## single Ag adatom on bare CoSi2(111), ending in a Si-Co-Si trilayer, adsorption only, no surface reaction
r²SCAN+rVV10 results
remark: this method missed its lab check
binding energy relative to the free atom (positive = bound): 3.44 eV

## a single Co adatom on β-Si3N4(0001) with 6.0 Si-H and 6.0 NH per nm², including any reaction with the surface
HSE06+D3(BJ)//r²SCAN+rVV10 results
remark: the same calculation in r2SCAN+rVV10 missed its lab check; it reacts with the surface, and a lower structure may well be missing
binding energy relative to the free atom (positive = bound): 1.14 eV